r2SCAN+rVV10 predicts that the reaction N-H* + MoO2Cl2 → N-MoO2Cl* + HCl at a full inhibitor layer of trichloro(propyl)silane (bound by Si(nPr)Cl3 + H* → SiC3H7Cl2* + HCl; 2.6 per nm²) on a-Si3N4 slab terminated by NH2 (4.3 nm⁻²) and NH (4.3 nm⁻²) (1.16 nm² cell) (remark: not checked against measurements; from a constrained structure, not a true saddle; its edge-sharing tetrahedra may be unusually reactive; one patch of a glass that a learned potential made; the products lie above the transition state; the slab has a lower form) has a transition-state energy (relative to the separated reactants) of 0.32 eV.
optB88-vdW//r2SCAN+rVV10 predicts that the reaction MoCp2H2 → MoH2(C5H5)* + C5H5* (MoCp2H2 = bis(cyclopentadienyl)dihydridomolybdenum) at a full inhibitor layer of acetic acid (bound by AcOH → C2H3O2* + ½ H2; 5.6 per nm²) on TiN(100) (clean surface) (1.78 nm² cell) (remark: not checked against measurements; from a constrained structure, not a true saddle) has a transition-state energy (relative to the separated reactants) of 4.09 eV, an activation barrier (from the adsorbed state) of 4.74 eV and a shift of the transition-state energy by the inhibitor (inhibited less uninhibited surface, each at its best site) of 6.04 eV.
r2SCAN on r2SCAN+rVV10 geometries gives the reaction Ta-O + NH3 → Ta-NH2 + H-O of one molecule with one Ta-O bond in amorphous Ta2O5 (lowest found in a search over such bonds) (remark: barely checked against measurements; a learned potential made the glass; probably about 0.2 eV too low, to judge by coupled cluster on molecules; the search is unsure in glasses with a metal; the attacked bond doesn't fully break; includes a lasting rearrangement of the glass; a higher saddle may lie on the way) a transition-state energy (relative to the free gas and the empty glass) of 0.27 eV.
optB88-vdW//r2SCAN+rVV10 gives the reaction [C5H7O2]* + WCl5 → Cl* + [C5H7O2]WCl4* at a full inhibitor layer of acetylacetone (enol) (bound by Hacac → C5H7O2* + ½ H2; 2.7 per nm²) on clean W(110) (1.48 nm² cell) (remark: not checked against measurements; from a constrained structure, not a true saddle; the top may be a constrained point on the way into the layer) a transition-state energy (relative to the separated reactants) of 0.09 eV.
rev-vdW-DF2//r2SCAN+rVV10 gives the reaction HfCl4 → HfCl3* + Cl* at a full inhibitor layer of ethanol (bound by EtOH + OH* → C2H5O* + H2O; 5.6 per nm²), less one molecule per cell, on Cu2O(100) slab with 5.6 bridge-bonded OH per nm² (native Cu oxide model) (1.43 nm² cell) (remark: not checked against measurements; a higher saddle may lie on the way) a transition-state energy (relative to the separated reactants) of -0.48 eV, an activation barrier (from the adsorbed state) of 0.17 eV and a shift of the transition-state energy by the inhibitor (inhibited less uninhibited surface, each at its best site) of 0.33 eV.
rev-vdW-DF2//r2SCAN+rVV10 gives the reaction O-[C3H9Si]* + RuCpEt(CO)2 → O-Ru(C5H5)(CO)2* + [C3H9Si]Et (RuCpEt(CO)2 = dicarbonyl(cyclopentadienyl)(ethyl)ruthenium) at a full inhibitor layer of (dimethylamino)trimethylsilane (bound by SiMe3(NMe2) + H* → SiC3H9* + C2H7N; 2.8 per nm²) on a-SiO2 with a surface OH coverage of 4.1 per nm² (1.45 nm² cell) (remark: not checked against measurements; from a constrained structure, not a true saddle; one patch of a glass that a learned potential made; the slab has a lower form) a transition-state energy (relative to the separated reactants) of 3.52 eV and an activation barrier (from the adsorbed state) of 4.01 eV.
rev-vdW-DF2//r2SCAN+rVV10 predicts that the reaction O-H* + Mo(PhEt)2 → O-Mo(PhEt)(PhEt·H)* (Mo(PhEt)2 = bis(ethylbenzene)molybdenum) at a full inhibitor layer of (dimethylamino)trimethylsilane (bound by SiMe3(NMe2) + H* → SiC3H9* + C2H7N; 2.7 per nm²), less one molecule per cell, on a-Al2O3 with a surface OH coverage of 7.2 per nm² (1.11 nm² cell) (remark: not checked against measurements; one patch of a glass that a learned potential made; the slab has a lower form) has a transition-state energy (relative to the separated reactants) of 0.89 eV, a shift of the transition-state energy by the inhibitor (inhibited less uninhibited surface, each at its best site) of 0.43 eV and a reaction energy (from the separated reactants to the adsorbed products) of 0.31 eV.
optB88-vdW//r2SCAN+rVV10 gives the reaction MoOF4 → MoF4* + O* at a full inhibitor layer of acetylacetone (enol) (bound by Hacac → C5H7O2* + ½ H2; 3.3 per nm²) on clean Mo(110) (1.54 nm² cell) (remark: not checked against measurements; from a constrained structure, not a true saddle) a transition-state energy (relative to the separated reactants) of 0.24 eV and a shift of the transition-state energy by the inhibitor (inhibited less uninhibited surface, each at its best site) of 3.80 eV.
r2SCAN+rVV10 predicts that the reaction [C6H17N2Si]* + Ta(NMe2)5 → NMe2* + [C6H17N2Si]Ta(NMe2)4* (Ta(NMe2)5 = pentakis(dimethylamido)tantalum) at a full inhibitor layer of bis(dimethylamino)dimethylsilane (bound by SiMe2(NMe2)2 → SiC6H17N2* + ½ H2; 1.9 per nm²) on clean Ru(0001) (1.57 nm² cell) (remark: not checked against measurements; from a constrained structure, not a true saddle) has a transition-state energy (relative to the separated reactants) of 2.66 eV and an activation barrier (from the adsorbed state) of 3.38 eV.
rev-vdW-DF2//r2SCAN+rVV10 gives the reaction MoCl5 → MoCl5* (between the inhibitors) at a full inhibitor layer of butanethiol (bound by BuSH → C4H9S* + ½ H2; 6.1 per nm²), less one molecule per cell, on clean Cu(111) (1.48 nm² cell) (remark: not checked against measurements; the top may be a constrained point on the way into the layer) a transition-state energy (relative to the separated reactants) of -0.79 eV.
r2SCAN on r2SCAN+rVV10 geometries gives the reaction P=O + NH3 → P(NH2)-OH of one molecule with one P=O bond in B/P co-doped amorphous silica (3 B and 2 P per 14 Si, Si28B6P4O75 supercell) (at one 1.45 Å bond picked for a low transition state, with the attacked P bonded to O at 1.45, O at 1.56, O at 1.57 and O at 1.58 Å, and the double bond's O to P at 1.45 Å, the 1st of 2 such) (remark: barely checked against measurements; the glass is a bond-switching model; probably about 0.2 eV too low, to judge by coupled cluster on molecules) a transition-state energy (relative to the free gas and the empty glass) of 1.18 eV and an activation barrier (from the molecule's lowest state beside the bond) of 1.51 eV.
ωB97M-V//r2SCAN+rVV10 gives the reaction Zr(NMe2)4 → ZrC8H24N4(H)* (in which the surface's O-H bond parts, with what it took from the surface in brackets; Zr(NMe2)4 = tetrakis(dimethylamido)zirconium) on amorphous HfO2 with 6.7 OH per nm² (1.19 nm² cell) (remark: r2SCAN+rVV10 missed its lab check on barriers; from a constrained structure, not a true saddle; one patch of a glass that a learned potential made) a transition-state energy (relative to the separated reactants) of -2.60 eV.